[DD-PBE0 on HSE06 geometries] wurtzite AlN, Be_Al-Sc_Al, charge 0, spin 1/2, about C1 symmetry, nucleus: Sc with 4 N at 2.04 to 2.08 Å, part of the defect, 3.78 Å from the atom with the most spin (remark: not checked against measurements): nuclear quadrupole coupling constant of ⁴⁵Sc = -11.0 MHz
[PBEsol on HSE06 geometries] HfZrO4 in Pc, Sc_Hf-V_O, polar orthorhombic phase, Hf and Zr in alternate (001) planes, charge 0, spin 1/2, on the O site with 2 Hf and 1 Zr at a mean 2.11 Å, about C1 symmetry, nucleus: Sc with 6 O at 2.11 to 2.29 Å, part of the defect, 3.91 Å from the atom with the most spin (remark: not checked against measurements): nuclear quadrupole coupling constant of ⁴⁵Sc = -24.2 MHz